DFT results

formula  system  method  remark  result
a Ge dangling bond (backed by three Si) near the interface of SiO2 on relaxed Si0.75Ge0.25(001)  0.5 Å into the Si0.75Ge0.25 from interface 2, total charge 0, reaction: Ge• + HCl → Ge-Cl + H  RPBE + transition-state theory with a kT/h prefactor  one path at one site in one model; the released atom ends up bonded, not free; not checked against measurements  log10 of the ZPE-corrected forward rate constant in s⁻¹ at 125 °C 2.8; log10 of the ZPE-corrected forward rate constant in s⁻¹ at 400 °C 7.1; zero-point-corrected log10 of the reverse reaction rate in s⁻¹ at 125 °C 4.3; zero-point-corrected log10 of the reverse reaction rate in s⁻¹ at 400 °C 8.0
a Ge dangling bond (backed by two Si and one Ge) near the interface of SiO2 on relaxed Si0.5Ge0.5(001)  0.5 Å into the Si0.5Ge0.5 from interface 2, total charge 0, reaction: Ge-H + H′2 → Ge-H′ + HH′  HISS + transition-state theory with a kT/h prefactor  one path at one site in one model; the same calculation in HSE06 missed its lab check  log10 of the ZPE-corrected forward rate constant in s⁻¹ at 125 °C -18.6; log10 of the ZPE-corrected forward rate constant in s⁻¹ at 400 °C -5.5; zero-point-corrected log10 of the reverse reaction rate in s⁻¹ at 125 °C -18.7; zero-point-corrected log10 of the reverse reaction rate in s⁻¹ at 400 °C -5.6
a regular In-O bond near the interface of Al2O3 on cation-terminated In0.5Ga0.5As(001)  0.5 Å into the amorphous Al2O3 from interface 1, the upper cation-terminated (001) face of In0.5Ga0.5As against Al2O3, total charge 0, reaction: In-O + H2O → In-OH + H-O  r²SCAN + transition-state theory with a kT/h prefactor  one path at one site in one model; not checked against measurements  log10 of the ZPE-corrected forward rate constant in s⁻¹ at 125 °C 7.0; log10 of the ZPE-corrected forward rate constant in s⁻¹ at 400 °C 9.7
a regular Si-N bond near the interface of nitrided SiO2 on the polar faces of 4H-SiC  0.3 Å into the amorphous SiO2 from interface 1, the Si face, (0001), of 4H-SiC against nitrided SiO2, total charge 0, reaction: Si-N + NH3 → Si-NH2 + H-N  HISS + transition-state theory with a kT/h prefactor  one path at one site in one model; more than one step, with one saddle converged; not checked against measurements  log10 of the ZPE-corrected forward rate constant in s⁻¹ at 125 °C -29.2; log10 of the ZPE-corrected forward rate constant in s⁻¹ at 400 °C -11.8; zero-point-corrected log10 of the reverse reaction rate in s⁻¹ at 125 °C 1.3; zero-point-corrected log10 of the reverse reaction rate in s⁻¹ at 400 °C 6.3
normal Si-Si bond close to the Si(001)/SiO2 interface in model 3  1.6 Å into the Si from interface 1, total charge 0, reaction: Si-Si + NH3 → Si-NH2 + H-Si  HISS + transition-state theory with a kT/h prefactor  one path at one site in one model; not checked against measurements  log10 of the ZPE-corrected forward rate constant in s⁻¹ at 125 °C -22.7; log10 of the ZPE-corrected forward rate constant in s⁻¹ at 400 °C -7.9; zero-point-corrected log10 of the reverse reaction rate in s⁻¹ at 125 °C -10.2; zero-point-corrected log10 of the reverse reaction rate in s⁻¹ at 400 °C -0.6